Simulation summary

| Formula | Case | Theory | Remark | E(+3/+1) − E$_V$, with E$_V$ of amorphous Al$_2$O$_3$ [eV] |
|---|---|---|---|---|
| O vacancy with added H near the amorphous Al$_2$O$_3$/amorphous SiO$_2$ interface | 0.6 angstroms inside the Al$_2$O$_3$ (amorphous) from interface 1 | TASK | one site in one model; the glass itself may hold the carrier; the passivant doesn't stay bonded at the defect; includes a wider rearrangement of the stack; an unsure charge correction; its depth differs with its charge; the same calculation in HSE06 missed its lab check | 0.61 |